Computed values

When a shorted capacitor of wurtzite Al0.67Sc0.33N (0001) between Pt(111) electrodes (8 cation planes thick, ordered alloy with zigzag chains of the rarer cation, fcc Pt strained to fit the film, abrupt single-domain model, polarized from bottom to top, with one added N atom in the layer of cation plane 3 from the bottom, one per 55 Å², neutral cell, planes counted from the interface that the polarization points away from) is calculated with r2SCAN+rVV10 (remark: not checked against measurements), the layer-averaged cation Bader charge (cation layer 1) is 2.23 e, the layer-averaged cation Bader charge (cation layer 2) is 2.23 e, the layer-averaged cation Bader charge (cation layer 3) is 2.22 e, the layer-averaged cation Bader charge (cation layer 4) is 2.23 e, the layer-averaged cation Bader charge (cation layer 5) is 2.23 e and the layer-averaged cation Bader charge (cation layer 6) is 2.23 e.